First-principles data

Within ωB97M-V//ωB97X-D3(BJ), gaseous TaPhF4 (name: tetrafluoro(phenyl)tantalum) (remark: not checked against measurements) is found to have an IE_v of 9.68 eV, an adiabatic IP of 9.25 eV, a vertical EA of 0.76 eV, an adiabatic electron affinity Eea of 1.23 eV and a vertical detachment energy (VDE) of the anion of 1.65 eV.